DFT results

GGA-PBEsol run on AlGa₂P₂Sb (Imm2), neutral vacancy on the P sublattice (next to 4 Ga), -2.25% biaxial strain in the (001) plane ({001} in the parent tetragonal cell), 30-atom supercell, referenced to the pure elements finished: E_form = 2.82 eV
optB88-vdW run on ordered PtSSe₀.₅Te₀.₅ (Pm), neutral interstitial Se, vs. pure elements, 24 atoms/cell (remark: doubtful: it includes the strain energy of another functional's geometry) finished: E_form = 3.57 eV
SevenNet-0 (machine-learned potential) run on ordered W₀.₅Mo₀.₅STe (P3m1), neutral W-on-Mo antisite (next to 3 S and 3 Te), vs. pure elements, 36 atoms/cell (remark: doubtful: it includes the strain energy of another functional's geometry) finished: E_form = 0.27 eV
r²SCAN run on ordered GeS₀.₅Se₀.₅, neutral vacancy on the Se sublattice in a sheet, vs. pure elements, 32 atoms/cell (remark: doubtful: it includes the strain energy of another functional's geometry) finished: E_form = 1.94 eV